Within AM05, Ta₂NbSi [Ama2] (remark: doubtful: the cell and its end members may not have kept one structure) is found to have an energy of mixing from Nb3Si and Ta3Si in the Pm-3n structure of 0.780 meV/atom.